DFT (r2SCAN) predicts that an N vacancy with 2 F atoms added near the interface between Si<sub>3</sub>N<sub>4</sub> and the polar faces of GaN (1.4 Å into the amorphous Si3N4 from interface 2, the N face, (000-1), of GaN against Si3N4) (remark: one site in one model; one charge is only metastable; the glass itself may hold the carrier; the same calculation in HSE06 missed its lab check) has an E<sub>t</sub> − E<sub>v</sub> (+2/+1), GaN of 0.11 eV.